Calculated properties

Crystal & Symmetry & Theory & Onset of direct absorption at 1 per μm [eV] & Calculated onset above band gap [eV] & Onset of direct absorption at 10 per μm [eV] & Direct absorption at 589 nm [per μm] & Efficiency of an ideal solar cell 0.5 μm thick by direct absorption [%] \\
\hline
ferrous pyrophosphate (Fe$_2$P$_2$O$_7$) & C2/m, monoclinic & r2SCAN+U shifted to the HSE06 gap & 3.95 & 0.19 & 6.32 & 0.00 & 0.1 \\
HgSrK$_2$Cl$_6$ & R3, rhombohedral & r2SCAN+rVV10 shifted to the HSE06 gap & 4.53 & 0.26 & 5.03 & 0.00 & 0.0 \\
Ca$_3$BrCl$_5$ & Cmmm, orthorhombic & r2SCAN+rVV10 shifted to the HSE06 gap & 6.89 & 0.44 & 7.12 & 0.00 & 0.0 \\
C$_{12}$H$_{24}$MnN$_6$O$_8$ & P-1, triclinic & r2SCAN+rVV10 shifted to the HSE06 gap & 3.24 & 0.19 & 4.83 & 0.00 & 1.6 \\
geigerite (Mn$_5$(HAsO$_4$)$_2$(AsO$_4$)$_2$·10H$_2$O) & - & r2SCAN+U shifted to the HSE06 gap & 4.66 & 0.90 & 5.53 & 0.00 & 0.0 \\
wadsleyite (Mg2SiO4) & Imma & r2SCAN shifted to the HSE06 gap & 6.82 & 0.19 & 8.05 & 0.00 & 0.0 \\
Fe$_2$TlRbCl$_8$ & C2/m, monoclinic & r2SCAN+U+rVV10 shifted to the HSE06 gap & 3.41 & 0.08 & 3.55 & 0.00 & 1.6 \\
iron(III) metaphosphate (FeP$_3$O$_9$) & P2$_1$2$_1$2$_1$, orthorhombic & r2SCAN+U shifted to the HSE06 gap & 4.45 & 0.03 & 4.55 & 0.00 & 0.0 \\
monoclinic Cs3Rb2KI6 & C2/m & r2SCAN shifted to the HSE06 gap+SOC & 4.70 & 0.08 & 5.28 & 0.00 & 0.0 \\
C$_{11}$H$_{14}$N$_2$O$_5$ & P2$_1$, monoclinic & r2SCAN+rVV10 shifted to the HSE06 gap & 4.83 & 0.08 & 4.83 & 0.00 & 0.0 \\
AlMgF$_5$ & P2$_1$2$_1$2$_1$, orthorhombic & r2SCAN shifted to the HSE06 gap & 9.91 & 0.17 & 10.57 & 0.00 & 0.0 \\
AuK$_4$BrCl$_2$ & P2/m, monoclinic & r2SCAN+rVV10 shifted to the HSE06 gap & 3.73 & 0.00 & 3.90 & 0.00 & 0.4 \\